Compound, Space group, Case, Functional, Remark, Result
PbMgI4 (lead magnesium iodide), "P2/m, monoclinic", -, r2SCAN+rVV10, -, density 5.31 g/cm³; energy above competing phases 19 meV/atom; cohesive energy 2.75 eV/atom
Ba7TiO2(O2)7, Cm, (11-1) surface, GGA-PBEsol, -, surface energy 0.44 J/m²
Fe2Co13 intermetallic, "P-1, triclinic", -, r²SCAN, -, shear modulus 81 GPa; Young's modulus 216 GPa
alpha-trisilicon tetranitride, -, lithium interstitial defect, r²SCAN, -, binding energy of one added Li atom -2.35 eV; voltage for one added Li atom -2.35 V; volume that one added Li atom takes up 2.2 Å³; change of the cell's net moment with one Li atom added 0.00 μB
Cs2WO4 (caesium tungstate), "Pnma, orthorhombic", -, r2SCAN+rVV10, -, shear modulus 10 GPa; Young's modulus 27 GPa
Ba24RuV7O40 (barium ruthenium vanadium oxide), "I-4m2, tetragonal", -, r2SCAN+U, -, largest atomic moment 2.43 μB; magnetisation 0.10 T
As2Ba2Ge, "P21/c, monoclinic", -, r²SCAN, -, calculated least direct gap 0.93 eV
GeSe2Sn, "Pmc21, orthorhombic", -, HSE, -, calculated least direct gap 1.40 eV; calculated band gap with spin-orbit coupling 0.99 eV
In2Ti5N3 (indium titanium nitride), "R-3m, rhombohedral", -, r²SCAN, -, density 6.37 g/cm³; energy above competing phases 12 meV/atom; cohesive energy 5.61 eV/atom; states at Fermi level 0.59 per eV per atom
AgInSnS4 (silver indium tin sulfide), "Imma, orthorhombic", -, HSE, -, calculated least direct gap 1.58 eV
BaAg intermetallic, "Pnma, orthorhombic", -, RPBE, relaxed again to a volume 9% larger than its try's, adsorption energy of H by RPBE -0.307 eV; adsorption energy of CO by RPBE -0.71 eV; adsorption energy of H less that of CO by RPBE 0.41 eV
chalcopyrite CdSiAs2, I-42d, (101) surface, r2SCAN+rVV10, -, surface energy 0.90 J/m²
Al2GeTe, "I-42d, tetragonal", -, "the study of doping limits (r2SCAN, against HSE06's band edges)", -, n-type doping limit below the conduction-band bottom 0.276 eV; p-type doping limit above the valence-band top 0.21 eV
NbPdTe2 (niobium palladium telluride), "P21/c, monoclinic", -, "r2SCAN+rVV10, harmonic", -, "lowest optical phonon at Γ (negative if imaginary) by r2SCAN 50 cm⁻¹; highest phonon at Γ without the LO shift by r2SCAN 233 cm⁻¹; lowest phonon among the waves that double the cell (negative if imaginary) by r2SCAN 11 cm⁻¹; most imaginary phonon (negative, or 0 if there is none) by r2SCAN 0 cm⁻¹; top of the phonon spectrum by r2SCAN 233 cm⁻¹; mean phonon frequency by r2SCAN 132 cm⁻¹"
Y2Ge5 (yttrium germanide), "Pmmn, orthorhombic", Fe at infinite dilution, r²SCAN, -, heat of solution of Fe 1.38 eV; heat of solution of Fe at saturation 1.53 eV; change of volume by one atom of Fe 1.1 Å³
Hf2PdAl3, P63/mmc, -, r²SCAN, -, volume 16.9 Å³ per atom
chalcopyrite As2MgSn, -, -, HSEsol, -, energy of formation -0.38 eV per atom
CrNi12Zn3 intermetallic, "P4/mmm, tetragonal", -, r²SCAN, -, calculated band gap 0.00 eV
YSbSe3, Pnma, -, DD-RSH-CAM with spin-orbit coupling, -, calculated band gap 1.43 eV
Ca2VWO6 (calcium vanadium tungsten oxide), "P21/c, monoclinic", (11-3)-oriented surface, RPBE, -, adsorption energy of H by RPBE -0.95 eV
Ta4Co5 intermetallic, "I4/mmm, tetragonal", -, r²SCAN, -, bulk modulus 220 GPa
orthoferrite YbFeO3, Pnma, -, r²SCAN, -, energy of formation -2.58 eV per atom
β-brass (CuZn), "Pm-3m, cubic", (110)-oriented surface, r²SCAN, -, surface energy 1.35 J/m²
matlockite-type lead fluoride iodide, -, -, r2SCAN+rVV10, -, net moment 0.00 μB per atom